DFT results

HSE06 hybrid DFT run on Ba4PtO6 [R-3c] finished: calculated band gap = 3.40 eV
r2SCAN meta-GGA run on NdPt3Cu2 [P6/mmm] finished: spin polarisation of the current, negative for the minority spin = 0.00 %, lowest plasma frequency of any direction = 4.04 eV, highest plasma frequency of any direction = 5.21 eV, resistivity times mean free path = 13.9 10⁻¹⁶ Ω m², resistivity times mean free path, along the best axis = 11.0 10⁻¹⁶ Ω m², resistivity times mean free path, along the worst axis = 16.1 10⁻¹⁶ Ω m²
DFT (PBEsol) run on PbCuF4 [I4/mcm] finished: net magnetic moment = 0.00 μB per atom
r2SCAN meta-GGA run on ZnGaAlO4 [Imma], neutral V_{O} defect finished: change of the net moment by a vacancy = 0.00 μB